CsSm<sub>2</sub>CuSe<sub>4</sub>(130) surface (Cmcm, No. 63) | r2SCAN+rVV10 | surface energy per unit area: 0.5 J/m^2
Zr<sub>26</sub>N<sub>27</sub>(100) surface (Fm-3m, No. 225) | r2SCAN | E<sub>vac</sub> − E<sub>F</sub>: 2.1 eV